Calculated properties

With r²SCAN, we obtain for YLaGa2O6 [R32, #155] (remark: doubtful: the cell and its end members may not have kept one structure) a formation energy referenced to the R-3c phases of GaYO3 and GaLaO3 of 12.51 meV per atom.